DFT results

Pt<sub>2</sub>B in #194 / TM / electronic DOS in a window of about ±0.4 eV centered on the Fermi energy 0.505 states/eV per atom
LaIrSbO<sub>6</sub> in #149 / BLYP / electronic DOS in a window of about ±0.4 eV centered on the Fermi energy 0.487 states/eV per atom / spin polarisation near the Fermi level -41.30 % / largest local spin magnetic moment μ<sub>spin</sub> 0.593 μ_B